First-principles data

When N bound to the Ir vacancy in IrO2 (iridium oxide) (P42/mnm) (N adjacent to 1 O, with O of the host shifted off the regular lattice sites) is calculated with PBEsol on rescaled r2SCAN geometries (remark: not checked against measurements), the interstitial N–vacancy binding energy without zero-point correction (positive = attractive) is 2.66 eV and the E_b(N–vacancy) for interstitial N (positive = bound, incl. r²SCAN ZPE) is 2.64 eV. When N trapped at a vacancy of Hf in HfB2 (P6/mmm) (N next to 2 B) is calculated with PBEsol on rescaled r2SCAN geometries (remark: not checked against measurements), the interstitial N–vacancy binding energy without zero-point correction (positive = attractive) is 1.17 eV and the E_b(N–vacancy) for interstitial N (positive = bound, incl. r²SCAN ZPE) is 1.19 eV. We ran DFT-r2SCAN on N trapped at a vacancy of Al in V2AlC (P63/mmc) (N next to 2 Al and 2 V) (remark: not checked against measurements) and found that its interstitial N–vacancy binding energy without zero-point correction (positive = attractive) is 0.21 eV and its E_b of interstitial N to the vacancy (with ZPE, E_b > 0 for attraction) is 0.23 eV. We ran r2SCAN+rVV10 on rescaled r2SCAN geometries on N trapped at a vacancy of W in WSi2 (I4/mmm) (N next to 4 Si) (remark: not checked against measurements) and found that its interstitial N–vacancy binding energy without zero-point correction (positive = attractive) is 2.71 eV and its E_b(N–vacancy) for interstitial N (positive = bound, incl. r²SCAN ZPE) is 2.73 eV.